DFT results

Compound & Space group & Method & Result \\
\hline
Zn$_{8}$RuSc$_{3}$ & #160 & DFT (r2SCAN) & L* 77; a* 1; b* value 3; C*$_{ab}$ 3 \\
Au$_{2}$AgMg$_{2}$ & #127 & DFT (r2SCAN) & mean Bader atomic volume of magnesium 5.9 Å³; mean Bader atomic volume of silver 22.6 Å³; mean Bader atomic volume of gold 28.8 Å³ \\
Dion–Jacobson Nb$_{2}$BiCsO$_{7}$ & - & DFT (r2SCAN) & magnitude of the Bi quadrupole coupling constant 361 MHz; maximum bismuth nuclear quadrupole resonance (NQR) frequency 55.4 MHz; V$_{zz}$(Nb) 3.36 ×10²¹ V/m²; EFG asymmetry parameter η at the Nb site 0.45; magnitude of the Nb quadrupole coupling constant 26.0 MHz; maximum niobium nuclear quadrupole resonance (NQR) frequency 4.26 MHz \\
K3EuSi3O8(OH)2 & Pnma & DFT (r2SCAN) & Eu magnetic moment 5.91 μB \\
PbAgNa$_{2}$Cl$_{8}$ & #2 & r²SCAN+rVV10 & m$_{e}$* 29.00 m_e \\
Pt$_{2}$Ru$_{3}$W$_{3}$ & #47 & DFT (r2SCAN) & D(E$_{F}$) with spin-orbit interaction 0.59 per eV per atom; atomization energy per atom with SOC 6.56 eV per atom \\
beta-K2SO4-type cesium selenate & - & r²SCAN with spin–orbit coupling & VB spin splitting 0.00 meV; spin-splitting coefficient α$_{VB}$ 0.00 eV Å; spin-orbit-induced spin splitting in the conduction band 0.00 meV; conduction-band spin-splitting constant α 0.00 eV Å \\
Bi$_{2}$Au$_{2}$SrBa & #164 & r²SCAN+rVV10 & average volume per atom 31 Å^3/atom \\